{"formula": "ordered In0.25Al0.75P", "sg": "P-43m", "case": "Fe_Al center, atomically ordered alloy", "xc": "DD-RSH-CAM", "nearest-neighbor Fe-P distance (charge state 0) [Å]": 2.41, "off-center displacement of Fe (charge state 0) [Å]": 0.00, "nearest-neighbor Fe-P distance (charge state -1) [Å]": 2.45, "off-center displacement of Fe (charge state -1) [Å]": 0.00}